Computed values

| formula | space group | system | method | HSE06-D4 adsorption energy of CO [eV] |
|---|---|---|---|---|
| delafossite copper scandium oxide | R$\bar{3}$m | (01$\bar{1}$2) face | the study of adsorption in HSE06+D4 (starting from r2SCAN's structures) | -0.46 |
| thorium oxyselenide | P4/nmm | (001) face | the study of adsorption in HSE06+D4 (starting from r2SCAN+rVV10's structures) | -0.67 |